Simulation summary

α-Ga2O3 (R-3c) doped with Ti on 6.25% of the Ga sites (2.6×10²¹ cm⁻³), periodic array of neutral dopants, undoped r2SCAN lattice, site symmetry 1, no SOC; DFT-r2SCAN (remark: not checked against measurements; another form is close in energy, and other methods may prefer it; a negative gap means that bands overlap); calculated doped-supercell band gap (filled to empty bands, sampled k-points) -0.079 eV